Calculated properties

When Y3PdPt2InSn2 (Amm2) is calculated with DFT-r2SCAN, the theoretical band-gap energy (incl. SOC) is 0.00 eV.
When gallium selenate (R-3) is calculated with DFT-r2SCAN, the n(Ga 4s) per atom summed over filled states is 0.5, the occupied Ga 4s band center relative to the valence band maximum is -7.31 eV, the n(Ga 4p) per atom summed over filled states is 0.8, the occupied Ga 4p band center relative to the valence band maximum is -5.20 eV, the n(Se 4p) per atom summed over filled states is 1.4 and the occupied Se 4p band center relative to the valence band maximum is -5.36 eV.
When ScZr2Bi (Cmcm) is calculated with DFT-r2SCAN, the bulk elastic modulus is 80 GPa.
When the lanthanum gallium silicide La3Ga2Si2 (C2/m) is calculated with DFT-r2SCAN, the elastic constant C44 is 65.6 GPa, the elastic constant C55 is 28.2 GPa, the elastic constant C66 is 40.2 GPa, the elastic constant C15 is 9.7 GPa, the elastic constant C25 is 0.1 GPa and the elastic constant C35 is 28.2 GPa.
We ran r2SCAN+rVV10 on Cu2ScSb2O4Se2 (I4/mmm) and found that its n(Cu 3d) per atom summed over filled states is 9.7, its Cu 3d-band center vs. E_F (occupied states) is -2.71 eV, its n(Sc 3d) per atom summed over filled states is 1.1, its Sc 3d-band center vs. E_F (occupied states) is -5.16 eV, its n(Sb 5s) per atom summed over filled states is 1.6 and its Sb 5s-band center vs. E_F (occupied states) is -7.89 eV.
We ran r2SCAN+rVV10 on the bismuth zinc oxide Bi2ZnO4 (C2/m) and found that its mean atoms-in-molecules (AIM) basin volume for Bi is 19.7 Å^3, its mean atoms-in-molecules (AIM) basin volume for Zn is 9.2 Å^3 and its mean atoms-in-molecules (AIM) basin volume for O is 13.7 Å^3.
We ran DFT-r2SCAN on silver hexaselenohypodiphosphate (P212121) and found that its mean Bader effective charge Q_B of Ag is 0.36 e, its mean Bader effective charge Q_B of P is 0.40 e and its mean Bader effective charge Q_B of Se is -0.37 e.
We ran DFT-r2SCAN on PbZnP2O7 (P21/c) and found that its distance to the convex hull is 0.0 meV atom⁻¹, its atomization energy per atom is 4.99 eV/atom, its theoretical density is 5.21 g/cm³ and its spin-orbit-corrected formation energy per atom is -2.145 eV/atom.
We ran DFT-r2SCAN on the barium calcium silicide BaCaSi (P-62m) and found that its wavelength of the dip in reflectivity is 480 nm and its reflectivity at the dip wavelength is 40 %.
We ran r2SCAN+rVV10 on C16H13NO4S (P-1) and found that its distance to the convex hull is 225 meV atom⁻¹, its atomization energy per atom is 5.15 eV/atom and its theoretical density is 1.56 g/cm³.
We ran r2SCAN+rVV10 on C24H38Cu4I6N4O4 (P-1) and found that its n(N 2p) per atom summed over filled states is 2.8, its occupied N 2p band center relative to the valence band maximum is -6.96 eV, its n(H 1s) per atom summed over filled states is 0.6, its occupied H 1s band center relative to the valence band maximum is -6.90 eV, its n(Cu 3d) per atom summed over filled states is 9.8 and its occupied Cu 3d band center relative to the valence band maximum is -1.42 eV.
We ran DFT-r2SCAN on Zr2PdAs2 (P63/mmc) and found that its R(450 nm) is 45 %, its R(550 nm) is 51 %, its R(633 nm) is 52 % and its R(650 nm) is 52 %.
When NaU2O2Br6 (Immm) is calculated with DFT-HSE06, the theoretical minimum direct band gap is 1.41 eV.
We ran r2SCAN+rVV10 on Sn4SbAsSe2 (P2/m) and found that its width of the hyperbolic frequency range is 0.00 eV and its ⟨ε_2^inter⟩ (800–2500 nm) is 14.
When V(SH)S (P21/m) is calculated with r2SCAN+rVV10, the valence-band density-of-states effective mass is 4.2 m₀, the effective density of states in the valence band at 300 K is 2.1e+20 cm^-3 and the energy separation to the next valence band of the same spin is 0.28 eV.
When the thallium vanadium chloride Tl2VCl5 (P4/mmm) is calculated with r2SCAN+U+rVV10, the distance to the convex hull is 30 meV atom⁻¹, the theoretical density is 4.71 g/cm³ and the spin-orbit-corrected formation energy per atom is -1.283 eV/atom.
We ran DFT-r2SCAN on the La-V-Fe compound LaV2Fe9 (R-3m) and found that its La local moment is -0.28 μB and its V local moment is -2.45 μB.
When RbHfSe3 (C2/m) is calculated with DFT-r2SCAN, the r2SCAN-calculated gap in the absence of spin-orbit effects is 0.30 eV.
We ran DFT-r2SCAN on the Ti-Al-Sn compound Ti6AlSn (P-6m2) and found that its ε_2 at 0.5 eV excluding the intraband (Drude) term is 85, its ε_2 at 0.75 eV excluding the intraband (Drude) term is 53, its ε_2 at 1 eV excluding the intraband (Drude) term is 43, its ε_2 at 1.25 eV excluding the intraband (Drude) term is 30, its ε_2 at 1.5 eV excluding the intraband (Drude) term is 23 and its ε_2 at 2 eV excluding the intraband (Drude) term is 26.
When the strontium manganese chloride SrMn2Cl6 (P-31m) is calculated with r2SCAN+U+rVV10, the average spin moment m_s per Mn site including the moments it induces is 5 μB.
When Rb3ScSi2O7 (P63/mmc) is calculated with DFT-r2SCAN, the r2SCAN-calculated gap in the absence of spin-orbit effects is 4.43 eV.
We ran DFT-r2SCAN on the copper gallium silicide Cu14GaSi (Amm2) and found that its mean Bader effective charge Q_B of Cu is -0.02 e, its mean Bader effective charge Q_B of Ga is 0.26 e and its mean Bader effective charge Q_B of Si is -0.03 e.
When K2MoAs2O9 (P21/c) is calculated with DFT-HSE06, the theoretical energy gap is 4.31 eV.
When the magnesium cobalt oxide Mg6CoO8 (Fm-3m) is calculated with r2SCAN+U, the EFG V_zz (Mg) is 0.74 ×10²¹ V/m², the η_Q(Mg) is 0.39, the absolute value of the nuclear quadrupole coupling constant of magnesium is 3.54 MHz, the max. NQR freq. (Mg) is 1.03 MHz, the EFG V_zz (Co) is 15.6 ×10²¹ V/m² and the η_Q(Co) is 0.00.